DFT results

Compound, System, Theory, Remark, Result
amorphous HfO2 bearing 6.7 fluorine atoms per square nanometer, "reaction Ru(EtCp)2 → Ru(EtCp)* + EtCp* (Ru(EtCp)2 = bis(ethylcyclopentadienyl)ruthenium) at a full inhibitor layer of aniline (bound by aniline → aniline*; 3.3 per nm²), in-plane cell area 1.19 nm², pressure of the gas 10 Pa", transition-state theory on optB88-vdW//r²SCAN+rVV10, "not checked against measurements; from a constrained structure, not a true saddle; one patch of a glass that a learned potential made; the slab has a lower form; with estimated vibrations", log10(k/s⁻¹) from the adsorbed state at 250 °C -30.0
bare (100) face of TiN, "reaction [C6H6N]* + ZnEt2 → Et* + [C6H6N]ZnEt (ZnEt2 = diethylzinc) at a full inhibitor layer of aniline (bound by aniline → C6H6N* + ½ H2; 4.5 per nm²), 1.78 nm² surface unit cell", rev-vdW-DF2//r²SCAN+rVV10, "not checked against measurements; from a constrained structure, not a true saddle", apparent activation energy relative to the separated reactants 1.86 eV; surface reaction barrier starting from the adsorbed state 2.24 eV
clean Ru(0001) surface, "reaction [C4H7O]* + HfCp2Me2 → Me* + [C4H7O]Hf(C5H5)2Me* (HfCp2Me2 = bis(cyclopentadienyl)dimethylhafnium) at a full inhibitor layer of butanal (bound by butanal → C4H7O* + ½ H2; 3.8 per nm²), less one molecule per cell,, 1.57 nm² surface unit cell", optB88-vdW//r²SCAN+rVV10, not checked against measurements, "reaction energy to the adsorbed products, relative to the separated reactants -1.85 eV"
clean Cu(111) surface, "reaction [C6H6N]* + Ta(NtBu)(NMe2)3 → NMe2* + [C6H6N]Ta(NtBu)(NMe2)2 (Ta(NtBu)(NMe2)3 = (tert-butylimido)tris(dimethylamido)tantalum) at a full inhibitor layer of aniline (bound by aniline → C6H6N* + ½ H2; 5.4 per nm²), less one molecule per cell,, 1.48 nm² surface unit cell", rev-vdW-DF2//r²SCAN+rVV10, "not checked against measurements; a surface atom is drawn up, over an unknown barrier", "reaction energy to the adsorbed products, relative to the separated reactants 0.57 eV; net reaction energy with reactants and products at infinite separation 1.76 eV"